Computed values

HSE06 ΔSCF on r2SCAN+rVV10 geometries predicts that an F atom (in F4Mo; bonded to Mo; accepting an H bond from O; one of 2 alike) of the adsorbed product of the step O-H* + O-MoF5* → (O)2MoF4* + HF (earlier: MoF6 binds at O-H and loses F as HF) on a-InGaZnO4 functionalized with OH at 6.9 groups/nm² (at a coverage of 0.86/nm²) (remark: not checked against measurements; one small patch, and a learned potential made the glass; the surface is metastable, as it has a lower form; the product may have lower forms; less sure, as electrons probably drifted into a level that the hole pulls down) has a core-level F 1s binding-energy shift (relative to F bonded to Mo in gaseous MoF6) of -3.80 eV.
PBEsol ΔSCF on r2SCAN geometries predicts that the Ca_Zr–F_O pair in monoclinic zirconium oxide (space group P21/c, No. 14) (charge -1, on the O site with 3 Zr at 2.05 to 2.16 Å, atom: F with 2 Zr at 2.11 to 2.24 Å, 1 Ca at 2.24 Å and 2 O at 2.50 to 2.63 Å, part of the defect) (remark: such values missed their lab check, which had only other elements) has a core-level F 1s binding-energy shift (relative to F on O's site at charge +1) of -0.68 eV.
HSE06 ΔSCF on r2SCAN+rVV10 geometries predicts that an F atom (bonded to Ga of the surface) of reacted WF6 (split into F5W (on Ga and O) and F (on Ga)) on clean β-Ga2O3(010) slab (at a coverage of 0.73/nm²) (remark: not checked against measurements; the surface is metastable, as it has a lower form; other products may be lower) has a core-level F 1s binding-energy shift (relative to F bonded to W in gaseous WF6) of -4.40 eV.
PBEsol ΔSCF on r2SCAN+rVV10 geometries predicts that an F atom (bonded to 3 Co of the surface) of reacted CF2 (split into CF (on Co) and F (on Co)) on pristine Co(0001) (at a coverage of 1.19/nm²) (remark: not checked against measurements; other products may be lower) has a core-level F 1s binding-energy shift (relative to F bonded to C in gaseous CF2, after adding the adsorbate-free surface's work function) of -6.59 eV.
PBEsol ΔSCF on r2SCAN+rVV10 geometries gives an F atom (bonded to C; F-C 1.34 Å; one of 2 alike) of intact adsorbed hexafluorobutadiene on bare Ge(100), with buckled dimers (p(2×2)) (coverage 0.78 per nm²) (remark: not checked against measurements) a core-level F 1s binding-energy shift (relative to F bonded to C in gaseous C4F6, F-C 1.35 Å) of -1.75 eV.
HSE06 ΔSCF on r2SCAN geometries predicts that the F_O–In_Hf pair in monoclinic hafnium dioxide (charge -2, on the O site with 3 Hf at 2.04 to 2.14 Å, atom: F with 3 Hf at 2.09 to 2.51 Å and 5 O at 2.25 to 2.54 Å, part of the defect) (remark: such values missed their lab check, which had only other elements) has a core-level F 1s binding-energy shift (relative to F on O's site at charge +1) of -2.43 eV.
RPBE ΔSCF on r2SCAN+rVV10 geometries predicts that an F atom (bonded to C, and to W of the surface; one of 3 alike) of intact adsorbed hexafluorobutadiene on pristine W(110) (at a coverage of 0.88/nm²) (remark: not checked against measurements; at best metastable, as a reacted form is lower) has a core-level F 1s binding-energy shift (relative to F bonded to C in gaseous C4F6, a mean over 3 such atoms, after adding the adsorbate-free surface's work function) of -4.08 eV.
PBEsol ΔSCF on r2SCAN+rVV10 geometries gives an F atom (in F5Mo; bonded to Mo; F-Mo 1.83 Å) of reacted MoF6 (split into F5MoO (with O from the slab, on Zn) and F (on Zn)) on pristine wurtzite ZnO(10-10) (at a coverage of 0.75/nm²) (remark: not checked against measurements; other products may be lower; less sure, as electrons probably drifted into a level that the hole pulls down) a core-level F 1s binding-energy shift (relative to F bonded to Mo in gaseous MoF6) of -2.20 eV.
RPBE ΔSCF on r2SCAN+rVV10 geometries predicts that an F atom (bonded to Si; one of 2 alike) of intact adsorbed SiF2 on (2×2)-O_hcp/Ru(0001) at θ_O = 0.25 (at a coverage of 0.99/nm²) (remark: not checked against measurements; a bond of the surface opens) has a core-level F 1s binding-energy shift (relative to F bonded to Si in gaseous SiF2, after adding the adsorbate-free surface's work function) of -2.93 eV.
PBEsol ΔSCF on r2SCAN+rVV10 geometries gives an F atom (in F4Mo; bonded to Mo; F-Mo 1.82 Å) of reacted MoF6 (split into F3Mo (on N) and 3 × F (on Si)) on clean β-Si3N4(0001) slab (at a coverage of 0.67/nm²) (remark: not checked against measurements; the surface is metastable, as it has a lower form; other products may be lower; less sure, as electrons probably drifted into a level that the hole pulls down) a core-level F 1s binding-energy shift (relative to F bonded to Mo in gaseous MoF6) of -1.34 eV.
r2SCAN ΔSCF on r2SCAN+rVV10 geometries predicts that an F atom (in a molecule with no bond to the surface; bonded to C; one of 3 alike) of intact adsorbed CF3COOH on α-cristobalite SiO2(101) with 2.4 OSiMe3 and 2.4 OH per nm² (coverage 0.61 per nm²) (remark: not checked against measurements; one of several forms of this termination; at best metastable, as a reacted form is lower) has a core-level F 1s binding-energy shift (relative to F bonded to C in gaseous CF3COOH) of -1.12 eV, an initial-state part of the F 1s shift (relative to F bonded to C in gaseous CF3COOH) of -0.28 eV and a final-state (screening) part of the F 1s shift (relative to F bonded to C in gaseous CF3COOH) of -0.84 eV.
r2SCAN ΔSCF on r2SCAN+rVV10 geometries predicts that an F atom (in F3S; bonded to S; F-S 1.56 Å; one of 2 alike) of reacted SF4 (split into F3S (on O) and F (on Al)) on bare α-Al2O3(0001) (coverage 0.73 per nm²) (remark: not checked against measurements; other products may be lower; less sure, as electrons probably drifted into a level that the hole pulls down) has a core-level F 1s binding-energy shift (relative to F bonded to S in gaseous SF4, a mean over 4 such atoms) of -0.89 eV and a final-state (screening) part of the F 1s shift (relative to F bonded to S in gaseous SF4, a mean over 4 such atoms) of -1.43 eV.
PBEsol ΔSCF on r2SCAN+rVV10 geometries predicts that an F atom (in C5H2F6O2; bonded to C; F-C 1.34 Å; one of 3 alike) of reacted hexafluoroacetylacetone (enol) (inserted into a surface Si-Si bond) on Si(100)-(2×1) with two F atoms per dimer, one at each end (at a coverage of 0.85/nm²) (remark: not checked against measurements; other products may be lower) has a core-level F 1s binding-energy shift (relative to F bonded to C in gaseous Hhfac, F-C 1.35 Å) of -1.31 eV.
PBEsol ΔSCF on r2SCAN+rVV10 geometries predicts that an F atom (in F4Ta; bonded to Ta; one of 3 alike) of reacted TaF5 (split into F4Ta (on Si) and F (on Si)) on clean NiSi(010) surface (indexed in Pnma with b as the shortest axis) (at a coverage of 0.89/nm²) (remark: not checked against measurements; the thin slab distorts; the surface is metastable, as it has a lower form; other products may be lower) has a core-level F 1s binding-energy shift (relative to F bonded to Ta in gaseous TaF5, a mean over 5 such atoms, after adding the adsorbate-free surface's work function) of -3.19 eV.
HSE06 ΔSCF on r2SCAN geometries predicts that the Al_Si–F_O pair in zircon-type ZrSiO4 (charge 0, atom: F with 1 Al at 1.76 Å and 2 Zr at 2.21 to 2.44 Å, part of the defect) (remark: such values missed their lab check, which had only other elements) has a core-level F 1s binding-energy shift (relative to F on O's site at charge +1) of -1.15 eV.
PBEsol ΔSCF on r2SCAN+rVV10 geometries gives an F atom (bonded to Mo, and to Ga of the surface; F-Mo 2.11 Å, F-surface Ga 2.04 Å; one of 2 alike) of intact adsorbed MoF6 on bare GaN(10-10) surface (at a coverage of 1.01/nm²) (remark: not checked against measurements) a core-level F 1s binding-energy shift (relative to F bonded to Mo in gaseous MoF6) of -3.55 eV.
r2SCAN ΔSCF on r2SCAN+rVV10 geometries gives an F atom (bonded to W; one of 6 alike) of intact adsorbed WF6 on amorphous Si2N2O with surface densities of 1.7 NH2, 3.4 OH and 3.4 NH per nm² (at a coverage of 0.85/nm²) (remark: not checked against measurements; one small patch, and a learned potential made the glass; the surface is metastable, as it has a lower form; a bond of the surface opens; less sure, as electrons probably drifted into a level that the hole pulls down) a core-level F 1s binding-energy shift (relative to F bonded to W in gaseous WF6) of -3.87 eV and a final-state (screening) part of the F 1s shift (relative to F bonded to W in gaseous WF6) of -1.15 eV.
r2SCAN ΔSCF on r2SCAN+rVV10 geometries gives an F atom (bonded to B, and to Mg of the surface; one of 2 alike) of intact adsorbed BF3 on bare MgO(100) surface (at a coverage of 0.71/nm²) (remark: not checked against measurements) a core-level F 1s binding-energy shift (relative to F bonded to B in gaseous BF3) of -3.80 eV, an initial-state part of the F 1s shift (relative to F bonded to B in gaseous BF3) of -2.10 eV and a final-state (screening) part of the F 1s shift (relative to F bonded to B in gaseous BF3) of -1.70 eV.
PBEsol ΔSCF on r2SCAN geometries gives the F_C–Ti_Si pair in 4H-carborundum (space group P63mc, No. 186) (4H polytype, charge -1, on the C site with 4 Si at 1.89 Å and the Si site with 4 C at 1.89 to 1.90 Å, atom: F with 1 Si at 1.60 Å and 1 Ti at 2.04 Å, part of the defect) (remark: such values missed their lab check, which had only other elements) a core-level F 1s binding-energy shift (relative to F on C's site at charge +1) of -1.44 eV.
r2SCAN ΔSCF on r2SCAN+rVV10 geometries predicts that an F atom (bonded to C; one of 6 alike) of intact adsorbed hexafluoroacetylacetone (enol) on pristine Al(111) (at a coverage of 0.91/nm²) (remark: not checked against measurements; the hole is probably overscreened in this small cell) has a core-level F 1s binding-energy shift (relative to F bonded to C in gaseous Hhfac, a mean over 6 such atoms, after adding the adsorbate-free surface's work function) of -2.05 eV and a final-state (screening) part of the F 1s shift (relative to F bonded to C in gaseous Hhfac, a mean over 6 such atoms, after adding the adsorbate-free surface's work function) of -1.38 eV.
PBEsol ΔSCF on r2SCAN+rVV10 geometries predicts that an F atom (bonded to 2 Al of the surface) of reacted hexafluorobutadiene (split into 2 × F (on Al) and C4F4 (on Al and Ni)) on bare NiAl(110) surface (at a coverage of 1.08/nm²) (remark: not checked against measurements; other products may be lower) has a core-level F 1s binding-energy shift (relative to F bonded to C in gaseous C4F6, F-C 1.35 Å, after adding the adsorbate-free surface's work function) of -3.93 eV.
r2SCAN ΔSCF on r2SCAN+rVV10 geometries gives an F atom (in FN; bonded to N) of reacted NF3 (split into FN (on Ge and Si), F (on Si) and F (on Ge)) on clean, dimerized Si0.5Ge0.5(100) with p(2x2) dimer buckling (at a coverage of 0.82/nm²) (remark: not checked against measurements; one random arrangement of the alloy; other products may be lower; less sure, as electrons probably drifted into a level that the hole pulls down) a core-level F 1s binding-energy shift (relative to F bonded to N in gaseous NF3) of -5.29 eV and a final-state (screening) part of the F 1s shift (relative to F bonded to N in gaseous NF3) of -3.65 eV.
HSE06 ΔSCF on r2SCAN geometries gives F on O's site next to Sc on Hf's site in HfZrO4 (space group Pc) (polar orthorhombic phase, Hf and Zr in alternate (001) planes, charge 0, on the O site with 2 Hf at 2.04 to 2.13 Å and 1 Zr at 2.17 Å, atom: F with 1 Sc at 2.15 Å, 1 Hf at 2.25 Å, 1 Zr at 2.28 Å and 4 O at 2.49 to 2.76 Å, part of the defect) (remark: such values missed their lab check, which had only other elements) a core-level F 1s binding-energy shift (relative to F on O's site at charge +1) of -0.48 eV.
PBEsol ΔSCF on r2SCAN+rVV10 geometries gives an F atom (bonded to 3 In of the surface) of reacted MoF6 (split into F5MoO (with O from the slab, on In) and F (on In)) on fluorinated bixbyite In2O3(111) surface (3.4 bridging F/nm²) (at a coverage of 0.56/nm²) (remark: not checked against measurements; other products may be lower) a core-level F 1s binding-energy shift (relative to F bonded to Mo in gaseous MoF6) of -2.96 eV.
PBEsol ΔSCF on r2SCAN+rVV10 geometries gives an F atom (bonded to Mo; F-Mo 1.84 Å; one of 2 alike) of intact adsorbed MoF6 on hydroxylated (001) face of anatase-phase TiO2 bearing 4.7 terminal OH groups per square nanometer (at a coverage of 0.78/nm²) (remark: not checked against measurements; the real surface's full reconstruction is left out; at best metastable, as a reacted form is lower; less sure, as electrons probably drifted into a level that the hole pulls down) a core-level F 1s binding-energy shift (relative to F bonded to Mo in gaseous MoF6) of -2.69 eV.
HSE06 ΔSCF on r2SCAN geometries gives F on O's site next to N on O's site in hexagonal La2O3 (space group P-3m1) (charge 0, on the O site with 6 La at 2.73 Å and the O site with 4 La at 2.37 to 2.45 Å, atom: F with 6 La at 2.75 to 2.87 Å, 5 O at 3.03 to 3.08 Å and 1 N at 3.18 Å, part of the defect) (remark: such values missed their lab check, which had only other elements) a core-level F 1s binding-energy shift (relative to F on O's site at charge +1) of -0.19 eV.